Calculated properties

rev-vdW-DF2//r2SCAN+rVV10 predicts that the reaction Mo(C6H6)2 → C12H11Mo* + H* (by C-H scission) at a full inhibitor layer of acetylacetone (enol) (bound by Hacac → C5H7O2* + ½ H2; 3.3 per nm²), less one molecule per cell, on bare Mo(110) (1.54 nm² cell) (remark: not checked against measurements; a spectator ligand has slipped on or left its metal; a structure isn't fully relaxed) has a reaction energy (from the separated reactants to the adsorbed products) of 0.32 eV. rev-vdW-DF2 gives the reaction cyclo[C(C(CH3)2)CH(O)CHC(CH2)CHCH]* + O* → cyclo[C(C(CH2)(CH3))CH(O)CHC(CH2)CHCH]* + OH* on Ru(0001) (remark: not checked against measurements) a reaction energy (each species adsorbed separately) of -0.03 eV. rev-vdW-DF2//r2SCAN+rVV10 predicts that the reaction [C4H10O3P]* + Mo(PhEt)2 → [C4H10O3P]Mo(PhEt)* + PhEt (Mo(PhEt)2 = bis(ethylbenzene)molybdenum) at a full inhibitor layer of butylphosphonic acid (bound by BuPO3H2 + OH* → PC4H10O3* + H2O; 3.4 per nm²), less one molecule per cell, on amorphous SiO2 with 4.1 OH per nm² (1.45 nm² cell) (remark: not checked against measurements; one patch of a glass that a learned potential made; the slab has a lower form) has a reaction energy (from the separated reactants to the separated products) of 2.56 eV.